Compound  Symmetry  Case  Theory  Remark  Result
Ba2LaRuO6  R-3  -0.75% biaxial strain in the (0001) plane  GW (G0W0@r2SCAN)  not the ground state  computed electronic band gap 1.87 eV
InGaPSb  R3m  -  SG4  -  volume per atom 26.9 Å³ per atom
calcium magnesium chromium oxide Ca2MgCrO6  I4/m  -  HSE06  -  computed smallest valence-to-conduction band gap at the same k-point 1.724 eV
Pb2Cd2S3Te  Pm  -  optB88-vdW  -  harmonic mean of the directional hole effective masses 0.566 m0
Ba2SrNb2O8  R-3m  -  PBEsol  without LO-TO splitting  top zone-centre optical mode 866 cm-1
hafnium tin sulfide HfSnS4  Cm  -  r2SCAN+D3(BJ)  -  computed electronic band gap 1.49 eV
TbY2AuZn2 intermetallic  P-3m1  -  r²SCAN  -  magnetic moment per atom 1.05 μB/atom
Ba4Zn2As3P  Cm  -  HSE06  -  average nearest-neighbor distance around As (CN = 2) 2.606 Å; average nearest-neighbor distance around P (CN = 2) 2.501 Å
europium indium oxide Eu3InO  Pm-3m  -  v2-sregTM  -  magnetic moment per atom 4.20 μB/atom
molybdenum zirconium nitride Mo2ZrN  Cmmm  -  HSE06  -  lowest zone-center optical phonon frequency (negative if imaginary) 118.3 cm-1
indium cobalt bismuth antimonide In4Co4BiSb3  P-43m  -  r²SCAN  -  formation energy 0.08 eV atom⁻¹
In2Ga2PNAs2  Pm  -  r²SCAN  -  highest zone-center phonon frequency of the computed cell 533.5 cm-1; excess enthalpy over a mechanical mixture of Pmn21 InGaNAs and Pmn21 InGaPAs 27.93 meV per atom